compound & space group & system & method & remark & result \\
\hline
Mg$_6$YAg$_4$ & P$\bar{6}$m2, hexagonal & $\mathrm{Ca_{Mg}}$ (4-fold site), 1 in 18 & HSE06 & - & density of states within about 0.4 eV of the Fermi level 0.388 states/eV per atom \\
Y$_4$CuSn$_8$ & Pmm2, orthorhombic & $\mathrm{La_{Y}}$ (site 2 of 4), 1 in 8 & HSE06 & - & density of states within about 0.4 eV of the Fermi level 0.303 states/eV per atom \\
α-Sr$_2$VO$_4$ & I4/mmm, tetragonal & - & r2SCAN+rVV10 & - & density of states within about 0.4 eV of the Fermi level 0.266 states/eV per atom; spin polarisation near the Fermi level 94.74 %; largest spin moment on one atom 0.857 μB \\
Mg$_8$YAg$_4$ & C2/m, monoclinic & neutral $\mathrm{Mg_{Ag}}$, 26-atom cell & PBEsol & - & density of states within about 0.4 eV of the Fermi level 0.493 states/eV per atom \\
PdNi$_4$AlP & P4/mmm, tetragonal & $\mathrm{Co_{Pd}}$, 1 in 4 & LDA & doubtful: the average over energy may be far from the value at the Fermi level itself, and can even change the other way & density of states within about 0.4 eV of the Fermi level 0.451 states/eV per atom \\
La$_4$GeBiTe$_2$ & P2/m, monoclinic & $\mathrm{In_{Bi}}$, 1 in 4 & r2SCAN+SOC & - & density of states within about 0.4 eV of the Fermi level 0.334 states/eV per atom \\
Ge$_5$SiC & Imm2, orthorhombic & $\mathrm{In_{Ge}}$ (site 7 of 10), 5% In & r²SCAN & - & density of states within about 0.4 eV of the Fermi level 0.113 states/eV per atom \\
Pd2CuSn & P4/mmm & neutral Pd vacancy (next to 4 Cu, 4 Pd and 4 Sn), 32-atom cell & vdW-DF-cx & - & density of states within about 0.4 eV of the Fermi level 0.474 states/eV per atom \\
A15 Cr$_3$Ir & - & $\mathrm{Ga_{Ir}}$, 1 in 8 & PBEsol & - & density of states within about 0.4 eV of the Fermi level 1.248 states/eV per atom \\
ZrVB4 & P6/mmm & Hf substituting for Zr, 1 in 4 & PBEsol & - & density of states within about 0.4 eV of the Fermi level 0.332 states/eV per atom \\
Cu$_9$Zn$_2$Ge & P4/mmm, tetragonal & - & r2SCAN+D3(BJ)-ATM & - & density of states within about 0.4 eV of the Fermi level 0.276 states/eV per atom \\
Cr & Im-3m & Re substituting for Cr, 1 in 32 & r2SCAN+rVV10 & doubtful & density of states within about 0.4 eV of the Fermi level 0.237 states/eV per atom; spin polarisation near the Fermi level 12.13 %; net spin moment of the cell 0.324 μB; largest spin moment on one atom 2.487 μB \\